Calculated properties

Task: estimate the HISS result for interstitial-type Na defect near the boundary of a SiO2 layer on Si3N4 (4.4 Å from interface 2 in a-Si3N4, bonded to 4 N for q = +1 and to 4 N for q = -1) (remark: one site in one model; the same calculation in HSE06 missed its lab check).
Answer: trap energy ET − EV for the +1/-1 transition, with respect to the a-Si3N4 valence band 2.80 eV